{"formula": "hexagonal GaN", "case": "pair made of a Fe-for-Ga substitution and a P-for-N substitution, charge 0, spin 5/2, about C3v symmetry, nucleus: Ga with 4 N at 1.93 to 1.96 Å, 2.94 Å from the atom with the most spin, mean of 3 alike", "xc": "DFT-HSE06", "remark": "the isotropic part lacks core polarization", "gallium-69 contact hyperfine constant [MHz]": 6.57, "anisotropic part (A∥ − a_iso)/2 of the ⁶⁹Ga hyperfine interaction [MHz]": 0.88}